Simulation summary

According to TASK, interstitial O near the interface of amorphous HfO2 on amorphous In2O3 (0.3 Å into the amorphous HfO2 from interface 2, bonded to 1 Hf + 2 O at charge +2, bonded to 3 Hf at charge -2) (remark: one site in one model; one charge is only metastable; the glass itself may hold the carrier; the same calculation in HSE06 missed its lab check) has a transition level above valence band of amorphous In2O3 (+2/0) of -0.08 eV and a transition level above valence band of amorphous In2O3 (+1/0) of -0.19 eV.